Task: estimate the PBEsol at r²SCAN's lattice result for the N–vacancy complex (NO–VGa) in monoclinic gallium(III) oxide (net charge +4, Ga and O sites with coordination numbers 4 and 4 respectively, near-Cs geometry of C1 symmetry).
Answer: mean distance from N to 3 O neighbours (for the defect's N) 1.260 Å